OH-terminated anatase TiO2(001) (4.7 terminal OH nm⁻²), N atom (in C8H25HfN4; bonded to 2 C and Hf, and to Ti of the surface) of reacted Hf(NMe2)4 (turned into C8H25HfN4 (with H from the slab, on O and Ti)), surface concentration Γ = 0.78 nm⁻² by r2SCAN on r2SCAN+rVV10 geometries (remark: the real surface's full reconstruction is left out; other products may be lower) -> Bader effective charge of nitrogen in the ground state -1.25 e, net Bader charge of the core-ionized nitrogen atom, core-hole charge included -1.20 e, adsorbate Bader electron gain in the core-hole state (overstates charge transfer) 0.29
gaseous Cu(NH2)(acac)⁺, singlet, cation of: (acetylacetonato)(amido)copper by r2SCAN-D4//ωB97X-D3(BJ) (remark: a ground state's spin is unsure) -> relative electronic energy of the triplet (singlet = 0) 0.39 eV
Pt2Al3 [P-3m1], randomly placed Al vacancies, 6.0 per 100 lattice sites, or 10% of the Al sites by DFT-PBEsol -> DOS at EF 0.29 states/(eV atom)
pristine Cu(111) surface, etch step CCl4(g) → CCl3 (on 3 Cu) + Cl (on 3 Cu), where the CCl3 is held only through its Cl, with no bond from its C to the surface (CCl4 breaking its C-Cl bond), 0.88 nm² slab cell by rev-vdW-DF2//r2SCAN+rVV10 (remark: not checked against measurements; a far lower form of the product probably exists) -> energy of reaction, separated reactants to product -1.18 eV
wet-etch step in which aqueous F⁻ together with NH4⁺ breaks the Si-O bond of Si(OH)F2-OSiH3 (cluster model for SiO2), 3 extra explicit H2O, [preassociated etchant] = 1 M, associative mechanism by ωB97M-V/C-PCM//B3LYP-D4 (remark: this method missed its lab check; the change with temperature is unreliable) -> log10 k (Eyring, per bond, k in s⁻¹, 80 °C, 1 M preassociated etchant) 2.4
the Σ65 (810)[001] symmetric tilt grain boundary in fcc Al by DFT (r2SCAN) (remark: not checked against measurements) -> W_sep 1.65 J/m2
amorphous In-Ga-Zn-O (In:Ga:Zn = 3:1:1), H atom (neighbours Zn at 1.70 Å (which has 4 O), Zn at 2.04 Å (4 O); nearest O at 2.28 and 2.31 Å) with the most spin in its sphere at interstitial H (charge 0; as H on metal; nearest metals Zn at 1.7 Å, Zn at 2.0 Å, In at 2.9 Å, In at 3.0 Å and In at 3.2 Å) by HSE06 on r2SCAN geometries (remark: a learned potential made the glass; the structure isn't a minimum in HSE06; this form is never the stable one in HSE06) -> A_iso(¹H) 1004 MHz, A_min(¹H) (hyperfine principal value of smallest magnitude) 999 MHz, ¹H A-tensor principal value (middle by absolute value) 1005 MHz, ¹H HFCC (largest-magnitude principal component) 1009 MHz
interstitial O in amorphous In-Zn oxide (In:Zn = 1:2), at a site where it rests at charge 0 as a peroxide ion, with O bonded to Zn at 1.97 Å, In at 2.09 Å, and O bonded to Zn at 2.06 Å, Zn at 2.12 Å, Zn at 2.18 Å by HISS (remark: a learned potential made the glass; not checked against measurements, and a related check on crystals missed; a single hole may be bound too weakly; one site in one model; a lower form of another sort isn't counted) -> effective correlation energy U_eff -0.74 eV
W grown pseudomorphically on Ag(111), 1 ML coverage by r2SCAN+rVV10 -> Φ 5.85 eV, shortest distance between the first layer and substrate Ag atoms 2.87 Å, Bader charge q per atom, first atomic layer 0.14 e, abs(ms) per atom in the topmost layer, Hirshfeld partitioning 0.00 μB, d-band center of the top layer relative to the Fermi level 0.16 eV
α-quartz SiO2 [P3221], Sn on Si's site next to interstitial F, charge 0, spin 1/2, about C1 symmetry, nucleus: Sn with 4 O at 1.90 to 2.07 Å and 1 F at 2.02 Å, part of the defect, 2.07 Å from the atom with the most spin by hybrid DFT (HSE06) (remark: HSE06, which gave the structure, may spread the hole too far) -> net spin within the atom's Voronoi cell -0.010 electrons, integrated s spin density inside the atomic PAW sphere -0.005 electrons, net p-electron spin within the atom's projector augmented-wave sphere -0.009 electrons, Nd↑ − Nd↓ in the atom's PAW sphere -0.003 electrons
gas-phase silylation Mo(CH2CHCH2)Cp(CO)2 + SiH4 → Mo(SiH3)Cp(CO)2 + CH3CHCH2 by ωB97M-V//ωB97X-D3(BJ) -> Eckart tunnelling factor κ at 100 °C for the highest TS 1.4, Eckart tunnelling factor κ at 200 °C for the highest TS 1.2, Eckart tunnelling factor κ at 300 °C for the highest TS 1.2, Eckart tunnelling factor κ at 400 °C for the highest TS 1.1
4H-silicon carbide, molybdenum at the carbon position, 4H crystal, +2 charged defect, Mo relaxes away from the C h-site, interstitial-like with an adjacent vacancy by DFT-PBEsol (remark: from a small supercell, whose images affect the defect strongly) -> distance r(Mo–C) to the 3rd–4th nearest C (counting atoms neighbouring Mo or its initial position) 2.37 Å, Mo–C bond-stretching force constant (3rd to 4th closest C atoms among the neighbours of Mo and of its original site) 4.1 eV/Å², molybdenum–silicon separation for the 4th to 5th nearest Si atoms in the combined coordination environment of Mo and its original site 2.43 Å, Mo–Si bond-stretching force constant (4th to 5th closest Si atoms among the neighbours of Mo and of its original site) 8.5 eV/Å², Mo–Si distance (6th nearest Si among the neighbors of Mo and of its original site) 3.36 Å, k_stretch(Mo–Si) for the 6th closest Si to Mo among those adjacent to it or to its initial site -2.6 eV/Å²